NaAg2ScCl6 (R-3); r2SCAN+D3(BJ)-ATM; highest Γ-point phonon frequency of the simulation cell: 290.1 1/cm; formation energy referenced to the R-3 phases of Na3ScCl6 and Ag3ScCl6: -2.991 meV atom⁻¹